DFT results

Task: estimate the ωB97M-V//ωB97X-D3(BJ) result for the reaction BH2(SiH3)⁺(g) → BH(SiH3)(g) + H⁺(g) (remark: not checked against measurements).
Answer: dissociation energy at 0 K 8.21 eV

Q: What does a mean-field microkinetic model on rev-vdW-DF2 (worse than guessing on published processes) give for thermal ALD of RuAl on Al-terminated RuAl(100) from Ru(chd)(CO)3, then Al(C2H5)3 (doses: 10 Pa for 2 s then 100 Pa for 10 s, with 5 s purges, chd: 1,3-cyclohexadiene) (remark: this model missed its lab check; growth from the precursor alone may be false; the model has no sink for the precursor's carbon, so any that stays limits growth; no growth of RuAl, with solid C favoured; that may be false, as this functional puts deposition too far uphill; not yet steady)?
A: The net Al growth per cycle (100 °C) is 0.0084 atoms/nm² and the net Ru growth per cycle (100 °C) is 0.00 atoms/nm².

Q: What does RPBE//rev-vdW-DF2 give for the reaction C2* → 2 C* on Ru(0001) precovered with 11.8 F per nm² (1.02 nm² cell) (remark: not checked against measurements; the layer rearranges into a higher form than its reference, and a lower one may exist)?
A: The reaction energy (each species adsorbed separately) is 0.08 eV.

Task: estimate the LAK on r2SCAN geometries result for an H atom (neighbours Ga at 1.79 Å (which has 4 O), Zn at 1.88 Å (3 O); nearest O at 2.63 and 2.64 Å) at an O vacancy holding one H (charge +1; as H on metal; the missing O was bonded to 1 In, 2 Ga and 1 Zn; nearest metals Ga at 1.9 Å, Zn at 2.1 Å, In at 2.3 Å, Ga at 2.5 Å and Ga at 2.9 Å) in amorphous InGaZnO4 (remark: such values missed their lab check, which had only other elements; a learned potential made the glass).
Answer: quadrupole coupling C_Q of ²H 0.038 MHz and field-gradient asymmetry η 0.42

Task: estimate the r2SCAN result for the 12 O atoms (those within 4 Å of the defect) at interstitial H (charge -1; as H on metal; nearest metals Ga at 1.6 Å, Ga at 1.9 Å, Ga at 2.8 Å, Ga at 2.9 Å and Ga at 2.9 Å) in amorphous Ga2O3 (remark: not checked against measurements; a learned potential made the glass; usually not the lowest form at this charge; without the cell's charged background, about 0.2 eV higher per unit of positive charge).
Answer: mean initial-state O 1s binding-energy shift (relative to the same atoms without the defect) -0.12 eV

Q: What does HSE06 give for monoclinic (P21/c) Hf0.5Zr0.5O2 with Y on 6.25% of the cation sites, Ce on 3.12% of the cation sites and compensating vacancies on 1.56% of the O sites (stress-free, one quasi-random Zr15Hf14Y2CeO63 cell) (remark: not checked against measurements)?
A: The shortest edge of the pseudocubic cell is 5.182 Å, the middle edge of the pseudocubic cell is 5.201 Å and the longest edge of the pseudocubic cell is 5.347 Å.

Q: What does DLPNO-CCSD(T)/CBS//B3LYP-D4 plus ωB97M-V/SMD solvation give for the aqueous cleavage of the Si-N bond of Si(NH2)F2-NHSiH3 (a cluster model of silicon nitride) by F⁻ (3 further explicit waters, etchant at 1 mol/L, associative path) (remark: this method missed its lab check; in ωB97M-V/SMD it lies below a neighboring minimum, so is no barrier from that side)?
A: The Gibbs energy of the fifth transition state relative to the separated reactants (H transfer, 25 °C) is 12.1 kJ/mol.

Q: What does PBEsol give for polar orthorhombic (Pca21) ZrO2 with 12.5% Ge on the cation sites, the dopants clustered on neighbouring sites (Zr28Ge4O64 cell at its equilibrium lattice parameters) (remark: not checked against measurements)?
A: The lattice constant a is 5.296 Å, the lattice constant b is 4.999 Å and the lattice constant c is 5.039 Å.

Q: What does optB88-vdW//rev-vdW-DF2 give for SiHI2* decomposition to SiHI* + I* on the Si termination of C49-TiSi2(021) in the a < c < b cell setting (remark: the same calculation in rev-vdW-DF2 missed its lab check; the surface itself rearranges; the saddle has no imaginary mode on a rigid slab)?
A: The activation barrier from the adsorbed reactant is 0.02 eV.

Task: estimate the r2SCAN-D4//ωB97X-D3(BJ) result for the gas-phase dissociative electron attachment e⁻ + TeH(vinyl) → Te(vinyl)⁻ + H (remark: not checked against measurements).
Answer: thermochemical threshold energy at 0 K 0.69 eV

Task: estimate the r2SCAN+rVV10 result for polar orthorhombic ZrO2 (space group 29) with cation-site Sr at 3.12% and compensating O vacancies on 1.56% of the O sublattice ((111)-oriented film at +3% biaxial strain, single Zr31SrO63 special quasirandom structure, lowest unconstrained polarization-switching path found for 32 formula units) (remark: not checked against measurements).
Answer: switching barrier 11.6 meV per formula unit

Task: estimate the r2SCAN on PBEsol geometries result for randomly distributed H_N substitutional defects in ditungsten nitride (W2N) (space group No. 141) (concentration 36% on the nitrogen sublattice, 12.0 per 100 sites overall).
Answer: density of states at the Fermi level 0.41 states/(eV atom)

Task: estimate the r2SCAN result for a Zn atom (bonded to 4 O; 2.30 Å from the defect) at an O vacancy holding one H (charge -1; as H on metal; the missing O was bonded to 1 In, 1 Ga and 2 Zn; nearest metals Zn at 1.9 Å, Ga at 1.9 Å, In at 2.2 Å, Zn at 2.3 Å and Zn at 3.4 Å) in amorphous indium gallium zinc oxide with an atomic ratio of In:Ga:Zn = 5:1:6 (remark: such values missed their lab check; a learned potential made the glass; it may ionize in a larger cell; metals trap two of the electrons, and in HSE06 such forms are almost never as stable as charge +1).
Answer: quadrupole coupling C_Q of ⁶⁷Zn 34.5 MHz and field-gradient asymmetry η 0.63

Task: estimate the r2SCAN result for Cl on O's site in amorphous In-Ga oxide (In:Ga = 1:2) (at an O site originally bonded to Ga at 1.87 Å, Ga at 1.88 Å, Ga at 2.04 Å) (remark: a learned potential made the glass; not checked against measurements; one site in one model).
Answer: reaction energy of filling the O vacancy (negative if favourable) (from ½Cl2, charge 0 when empty and +1 when filled, Fermi level at the conduction band minimum) -2.36 eV and reaction energy of filling the O vacancy (negative if favourable) (from ½Cl2, charge +2 when empty and +1 when filled, Fermi level at the conduction band minimum) -1.74 eV

Task: estimate the RPBE + a wind-force scattering model result for the hop of a host Al atom into an adjacent Al vacancy in vanadium trialuminide (Al3V) (space group No. 139) (Al(2b) → Al(4d) jump, d = 2.78 Å, fractional displacement (-0.5, 0, -0.25), D0_22 structure) (remark: the same calculation in r2SCAN missed its lab check; the scattering model may not suit this case; may be far off, as the crystal has few carriers; the calculated sign isn't robust; its sign is often wrong in transition metals).
Answer: electron-wind coefficient K, the wind's effective charge times the resistivity (negative if pushed along the electron flow) (current along the jump) -24 μΩ cm

Q: What does r2SCAN+rVV10 give for indium- and niobium-codoped HfO2, space group Pbcn (No. 60), cation-site fractions 12.5% In and 12.5% Nb (zero external stress, random alloy modelled by one Hf24In4Nb4O64 SQS)?
A: The effective coordination number of O is 2.8 and the mean bond length of O is 2.069 Å.

Task: estimate the r2SCAN+rVV10 result for the reaction [C6H5N]H* + MoF6 → [C6H5N]MoF5* + HF at a full inhibitor layer of aniline (bound by aniline → C6H6N* + ½ H2; 4.5 per nm²) on clean TiN (100) facet (in-plane cell area 1.78 nm²) (remark: not checked against measurements; from a constrained structure, not a true saddle; the top may be a constrained point on the way into the layer).
Answer: transition-state energy (relative to the separated reactants) 0.53 eV

Task: estimate the TASK on r2SCAN+rVV10 geometries result for a shorted capacitor of polar (Pca21) Hf0.5Zr0.5O2 (001) between W(110) electrodes (8 cation planes thick, ordered alloy, bcc W strained to fit the film, single domain, polarization counted from cubic fluorite, with Si in place of all the outermost cations at its top interface) (remark: not checked against measurements; an interface reacted; such voltages were far off in lab checks, mostly with the wrong sign).
Answer: built-in voltage (top electron barrier minus bottom, at zero displacement field) -0.34 V

Task: estimate the optB88-vdW//rev-vdW-DF2 result for CH2CHI on Cu(111) (remark: the same calculation in rev-vdW-DF2 missed its lab check on binding energies).
Answer: harmonic free energy of adsorption at 10 Pa (200 °C) 0.57 eV, harmonic free energy of adsorption at 10 Pa (300 °C) 0.80 eV and harmonic free energy of adsorption at 10 Pa (400 °C) 1.04 eV

Q: What does r2SCAN+rVV10 give for a polar o-phase (Pca21) ZrO2 (111) film with 5 layers of metal ions and vacuum on both sides (polar axis along c, 6 H2O adsorbed on each surface per 46 Å² cell) (remark: not checked against measurements)?
A: The energy of the crystal that it was cut from relative to the bulk monoclinic (P21/c) phase is 34.8 meV per cation.

Q: What does PBEsol ΔSCF on r2SCAN+rVV10 geometries give for a Mo atom (in Cl2MoO; bonded to O and 2 Cl, and to 2 N of the surface) of reacted MoO2Cl2 (split into Cl2MoO (on N) and O (on Si)) on Si(100)-(2×1) with one NH2 and one H coadsorbed on each dimer in a non-alternating arrangement along the row (surface coverage 0.85 nm⁻²) (remark: not checked against measurements; other products may be lower; less sure, as electrons probably drifted into a level that the hole pulls down; less sure for a transition metal in a compound)?
A: The core-level Mo 3d5/2 binding-energy shift (relative to Mo bonded to 2 O and 2 Cl in gaseous MoO2Cl2) is -5.56 eV.

Q: What does r2SCAN give for Lu-doped ZnO (P63mc, 2.78% of Zn sites substituted, 1.2×10²¹ cm⁻³) (periodic dopants in charge state q = 0, undoped lattice parameters from r2SCAN, w/o SOC) (remark: the same calculation in HSE06 missed its lab check)?
A: The optical effective mass along c (undoped host with as many electrons in rigid bands) is 0.457 m_e and the optical effective mass perpendicular to c (undoped host with as many electrons in rigid bands) is 0.477 m_e.

Task: estimate the r2SCAN result for an Ir_Co center in cobalt disilicide (CoSi2) (space group No. 225).
Answer: relaxation volume (192-site supercell) 8.3 Å³, distance from the defect atom to the nearest Si atom 2.43 Å and Bader charge of the Ir defect atom -2.65 e

Q: What does rev-vdW-DF2 give for a single Mn impurity on a lattice site in the uppermost plane of the stepped (321) surface of Mo?
A: The height of Mn above the clean surface's top atoms is -0.01 Å, the displacement of Mn from the lattice site is 0.03 Å, the distance from Mn to the nearest Mo is 2.55 Å, the Bader charge of Mn is 0.00 e, the change in the slab's magnetic moment is 2.8 μB and the largest displacement of a host atom is 0.05 Å.